Calculated properties

Within DFT (LDA), niobium phosphide (NbP) [P63/mmc] is found to have a volume of 15.3 Å³ per atom.